First-principles data

* Sr2In6Ga [P-3m1, #164]: r²SCAN density ρ 6.301 g/cm3, average nearest-neighbor distance ⟨d_NN⟩ 3.038 Å, a 6.630 Å, unit-cell edge length c 6.465 Å, ⟨d⟩ from the Ga site to its 6 NNs 2.901 Å
* CrRu4 [I4/m, #87]: MACE-MPA-0 (machine-learned potential) isotropic shear modulus μ (Hill approximation) 172.6 GPa, Young's modulus (Voigt–Reuss–Hill average) 433.3 GPa, elastic stiffness constant C11 484.9 GPa, elastic stiffness constant C12 178.9 GPa, elastic stiffness constant C13 217.2 GPa, elastic stiffness constant C33 459.0 GPa